formula & case & method & remark & energy at the top of the reaction barrier, taking the isolated uncharged passivated site plus H$_{2}$S in vacuum as zero [eV] \\
\hline
Si dangling bond (backed by one Ge, one O and one Si) near the interface of HfO$_{2}$/SiO$_{2}$ on Si$_{0.75}$Ge$_{0.25}$(001) strained to Si & 0.6 Å into the Si0.75Ge0.25 from interface 1, the upper (001) face of Si0.75Ge0.25 against SiO2, total charge 0, reaction: Si-H + H2S → Si-SH + H2 & DFT-HSE06 & one path at one site in one model; an end point may not be fully relaxed; not checked against measurements & 2.78 \\